r2SCAN+rVV10 with HSE06 band edges predicts that R-3m Ba3As2O8(0001) on R-3m Ba3V2O8(0001) has a valence-band offset (Ba3As2O8 minus Ba3V2O8) of -0.221 eV and a conduction-band offset (Ba3As2O8 minus Ba3V2O8) of 0.707 eV.